Computed values

At the PBEsol level, Cu2GaMnSe4 [No. 39] (remark: not the ground state) shows a total magnetic moment per atom of 0.52 μB/atom.
According to PBEsol+SOC, CuCoP2O7 [C2] (at 16 GPa) (remark: doubtful: the run may have ended in a false, metastable or unconverged electronic or spin state) has a total magnetic moment per atom of 0.29 μB/atom.
According to HSE06, SrCaNi4F12 [No. 12] (+1% biaxial strain in the (001) plane) has a total magnetic moment per atom of 0.44 μB/atom.
According to OFR2, CrAs2 [Pnnm] (remark: not the ground state) has a total magnetic moment per atom of 0.67 μB/atom.
At the HSE06 level, ZrVO4 [P2/c] (spins alternating (001) planes) shows a total magnetic moment per atom of 0.00 μB/atom.
At the r2SCAN level, CuPtF6 [No. 163] shows a total magnetic moment per atom of 0.12 μB/atom.
According to MGGAC, Pt5Ni4Co [No. 123] (+5.4% shear strain between [110] and [001]) has a total magnetic moment per atom of 0.74 μB/atom.
According to mBEEF, VMo2TaSe8 [No. 156] (-1.5% uniaxial strain along [11-20]) has a total magnetic moment per atom of 0.14 μB/atom.
At the HISS level, Mn2Cr3AlS8 [No. 166] shows a total magnetic moment per atom of 0.07 μB/atom.
At the r2SCAN+SOC level, FeIr4Al3 [No. 123] shows a total magnetic moment per atom of 0.56 μB/atom.
According to LDA, MnNiSn [P63/mmc] (on the lattice of MnNiGe) has a total magnetic moment per atom of 0.75 μB/atom.
According to BLYP, FeNi9Cu2 [No. 123] has a total magnetic moment per atom of 0.61 μB/atom.